Q: What does LAK on r2SCAN+rVV10 geometries give for HfS2 (P-3m1) with Re on 11.1% of the Hf sites (1.7×10²¹ cm⁻³) (bulk layered crystal, periodic array of neutral dopants, at the undoped r2SCAN+rVV10 lattice, no spin-orbit coupling) (remark: not checked against measurements)?
A: The centroid of the majority-spin Re d resonance in the valence band relative to E_VBM is -0.24 eV, the bottom of the majority-spin Re d level in the valence band (above the valence band edge) is -0.54 eV, the rhenium d band top in the valence band, majority spin, above the valence band edge is 0.01 eV, the occupation of the Re d state in the valence band, majority-spin channel is 100 % and the share on Re of the majority-spin Re d level in the valence band is 40 %.